DFT results

Within optB88-vdW, a 2D sheet of Mo$_2$SSe$_3$ (space group Cm) (1-layer-thick film) is found to have a cleavage energy of 0.45 J m-2.
Within HSE06, a neutral Ti-on-Hf antisite (TiHf) in Hf$_2$O$_8$TiZr (space group I$\bar{4}$2m) (periodic cell with 24 atoms) is found to have a calculated largest gap near E$_F$ of 4.805 eV and a calculated ε(lowest unoccupied) − ε(highest occupied) of 4.805 eV.
Within PBEsol, B1 niobium monocarbide is found to have a DOS near E$_F$ (about ±0.2 eV) of 0.360 states/eV per atom and a ⟨v$_F$⟩ of 8.210 10⁵ m/s.
Within PBE+D3(BJ), a 2D sheet of tantalum(IV) sulfide (TaS$_2$) (space group R$\bar{3}$m) (1-layer-thick film) is found to have a mean NN distance of 2.471 Å, a thickness between the outermost atoms of 3.083 Å and a cell parameter a of 3.344 Å.
LiMg (space group R$\bar{3}$m) was studied in MACE-MPA-0 (machine-learned potential), where its average volume per atom equals 20.3 Å³ per atom.
A (111) film of AuCu3 (about 11 Å thick, with Ag for the outermost Cu) was studied in r2SCAN (remark: doubtful), where its DOS near E$_F$ (about ±0.2 eV) equals 0.344 states/eV per atom.
A neutral Te-on-Mo antisite ($\mathrm{Te_{Mo}}$) in MoS$_2$Te$_2$V (space group P3m1) (24-atom cell, chemical potentials of the pure elements) was studied in PET-OMat-S (machine-learned potential) (remark: doubtful: it includes the strain energy of another functional's geometry), where its E$_f$ equals 4.57 eV.
Within PBE, a 2D sheet of O$_2$PbZn (space group P4mm) (1-layer-thick film) is found to have a calculated bandgap of 1.61 eV.
Within MACE-MPA-0 (machine-learned potential), a neutral Ba vacancy (site 2 of 2) in Ba3P4 (space group Cc) (28-atom cell, P-rich) is found to have an E$_f$ of 0.69 eV.
Within PBE, a Cs substitutional on Ba (CsBa) in Al$_8$BaCa (space group Cmmm) (sublattice concentration 1/4) is found to have a cell parameter a of 6.307 Å, a lattice parameter b of 11.38 Å, a c of 6.307 Å, an average of the 16 shortest interatomic distances from the doping site of 3.534 Å and a volume change per atom of 0.606 %.
Within PBEsol, CHf$_2$N(110) surface (space group P4/mmm) (4.6 Å thick layer) is found to have a calculated bandgap of 0.00 eV.
Within r2SCAN, AlCu$_2$InO$_4$(11$\bar{2}$0) surface (space group P$\bar{3}$m1) (4.7 Å thick layer) is found to have an electron affinity of 3.94 eV.
The (100) surface of ramsdellite MnO2 (space group Pnma) (9.0 Å film) was studied in LDA (remark: not the ground state), where its mean NN distance equals 1.813 Å, its distance between the top and bottom atomic planes of the slab equals 8.380 Å and its shortest nearest-neighbor distance equals 1.784 Å.
Within SevenNet-l3i5 (machine-learned potential), an O substitutional on N (ON) (site 1 of 6) in Ga$_5$InN$_6$ (space group Cm) (sublattice concentration 1/18) is found to have a substitution energy E$_{sub}$ of -1.84 eV.
When PtSi (Pnma) is measured, the work function is 5.4 eV (300 K). orthorhombic platinum silicide(010) surface (space group Pnma) (3.6 Å thick layer) was studied in PBE, where its electron work function equals 5.01 eV.
AlAs$_5$In$_4$(11$\bar{2}$0) surface (space group R3m) (8.5 Å thick layer) was studied in PBEsol, where its calculated smallest valence-to-conduction band gap at the same k-point equals 1.012 eV.
Within PBE+D3(BJ), Si substituting for Sb in rhombohedral SbI3 (space group R-3) (under -0.5% of biaxial strain in the (0001) plane, 1 in 8) is found to have a substitution energy E$_{sub}$ of 1.05 eV.
Experiment gives Fe (γ, Fm-3m) a mean surface energy of 2.1 J/m² (polycrystal). Within PBEsol, fcc iron(001) surface (space group Fm$\bar{3}$m) (3.5 Å thick layer) (remark: not the ground state; doubtful: it includes the strain energy of another functional's geometry) is found to have a surface energy σ of 2.82 J m-2.
Within r2SCAN, BaOS$_2$Ti (space group P4/mmm) is found to have an average volume per atom of 19.3 Å³ per atom.
Within HSEsol, a 2D sheet of BrCl$_5$Cr$_2$ (remark: doubtful) is found to have an electron affinity of 4.25 eV.
Within PBE+D3(BJ), a 2D sheet of BiS$_3$Sb (space group Cm) (1-layer-thick film) is found to have an ionization potential of 6.18 eV.
Within PBEsol, FeNi$_2$Pd$_2$Pt (space group C2) is found to have a cell parameter a of 4.616 Å, a lattice parameter b of 8.013 Å, a c of 4.474 Å, a mass density of 12.40 g/cm3, a mean NN distance of 2.600 Å and an interaxial angle β in the conventional cell of 109.9 degrees.
A (001) slab of silicon (Si) (H-terminated 13.7 Å slab) was studied in PBE, where its nucleus-to-nucleus film thickness excluding hydrogen atoms equals 12.24 Å and its smallest separation between two non-hydrogen atoms equals 2.354 Å.
Within PBEsol, O$_4$TiW(100) surface (space group Imm2) (8.0 Å thick layer) is found to have a mean NN distance of 1.822 Å, a distance between the top and bottom atomic planes of the slab of 6.887 Å and a shortest nearest-neighbor distance of 1.757 Å.